Computed values

When a free-standing fluorite (Fm-3m) CeO2(110) slab with 8 cation layers (2 H2O adsorbed on each surface per 42 Å² cell) is calculated with r2SCAN+rVV10 (remark: not checked against measurements), the mean bond distance from surface O to its 3 nearest-neighbor cations is 2.28 Å, the ⟨q_Bader⟩ of surface O_3c is -1.14 e, the average bond length of surface OH bonded to 1 metal atom is 2.27 Å, the avg. OH Bader charge (at the surface, bound to 1 cation) is -0.67 e, the mean d(M–OH) for surface OH bonded to 3 cations is 2.51 Å and the average q_Bader of surface OH bound to 3 cations is -0.66 e. When a freestanding HfO2 membrane with (100) faces and 6 cation layers, derived from the polar oIII polymorph (Pca2_1) (polar c axis, 2 O adsorbed as peroxide per 25 Å² cell on each surface) is calculated with r2SCAN+rVV10 (remark: not checked against measurements), the mean bond distance from surface O to its 3 nearest-neighbor cations is 2.07 Å, the ⟨q_Bader⟩ of surface O_3c is -1.30 e, the mean bond distance from surface O to its 4 nearest-neighbor cations is 2.21 Å, the ⟨q_Bader⟩ of surface O_4c is -1.35 e, the mean bond length of peroxide O bound to 1 cation (at the surface) is 2.01 Å and the mean Bader charge of peroxide O bound to 1 cation (at the surface) is -0.48 e. We ran r2SCAN+rVV10 on a freestanding (100)-oriented film of θ-phase Al2O3 (C2/m, 3 cation layers thick) (clean slab, indexed to a 11.8 × 2.9 × 5.6 Å bulk cell) (remark: not checked against measurements) and found that its average M–O_3c bond length at the lower-vacuum-level surface is 1.87 Å and its average net charge from Bader partitioning for oxygen bonded to 3 cations at the surface with the lower vacuum energy level is -1.66 e. We ran r2SCAN+rVV10 on a freestanding Hf0.5Zr0.5O2 membrane with (-111) faces and 8 cation layers, derived from the monoclinic P21/c polymorph (hafnium and zirconium occupying alternate planes, 4 H2O added to each face of the 44 Å² cell) (remark: not checked against measurements; some molecules are loosely bound and turn easily; sensitive to the arrangement of H) and found that its average M–O_3c bond length at the higher-vacuum-level surface is 2.13 Å, its ⟨q_Bader⟩ of O bound to 3 cations at the higher-E_vac surface is -1.32 e, its average M–O_4c bond length at the higher-vacuum-level surface is 2.18 Å, its ⟨q_Bader⟩ of O bound to 4 cations at the higher-E_vac surface is -1.35 e, its ⟨d(OH–cation)⟩ for OH bound to 1 cation (higher-vacuum-level surface) is 2.17 Å and its average OH Bader charge on the termination with the higher vacuum level (species bound to 1 cation) is -0.70 e. When a free-standing (101) film of 4 cation layers cut from anatase (I41/amd) TiO2 (2×1 cell, with 2 × (O added as a peroxide) on each face per 39 Å² cell) is calculated with r2SCAN+rVV10 (remark: not checked against measurements), the mean bond distance from surface O to its 3 nearest-neighbor cations is 1.96 Å, the ⟨q_Bader⟩ of surface O_3c is -1.16 e, the mean bond length of peroxide O bound to 2 cations (at the surface) is 2.02 Å and the mean Bader charge of peroxide O bound to 2 cations (at the surface) is -0.55 e. We ran r2SCAN+rVV10 on a free-standing (10-10) film of 6 cation layers cut from wurtzite (P63mc) GaN (2×1 cell, with 1 H2O taken up on each face per 33 Å² cell) (remark: not checked against measurements) and found that its mean bond distance from surface O to its 3 nearest-neighbor cations is 1.92 Å and its ⟨q_Bader⟩ of surface O_3c is -1.32 e. We ran r2SCAN+rVV10 on a freestanding ZrO2 membrane with (-101) faces and 8 cation layers, derived from the monoclinic P21/c polymorph (5 H2O adsorbed on each surface per 35 Å² cell) (remark: not checked against measurements) and found that its mean bond distance from surface O to its 3 nearest-neighbor cations is 2.11 Å, its ⟨q_Bader⟩ of surface O_3c is -1.31 e, its average bond length of surface OH bonded to 1 metal atom is 2.15 Å, its avg. OH Bader charge (at the surface, bound to 1 cation) is -0.71 e, its mean d(M–OH) for surface OH bonded to 2 cations is 2.27 Å and its average q_Bader of surface OH bound to 2 cations is -0.72 e. We ran r2SCAN+rVV10 on a (100)-oriented freestanding β-Ga2O3 (C2/m) film 6 cation layers thick (indices based on a 12.2 × 3.0 × 5.8 Å unit cell, +2% in-plane biaxial strain, no adsorbates) (remark: not checked against measurements) and found that its mean bond distance from surface O to its 3 nearest-neighbor cations is 1.97 Å and its ⟨q_Bader⟩ of surface O_3c is -1.27 e.